Computed values

compound, space group, system, method, density of states within about 0.2 eV of the Fermi energy [states/eV per atom]
SnGe3, R3m, "-1.5% uniaxial strain along [11-20], other dimensions held", PBE+D3, 0.057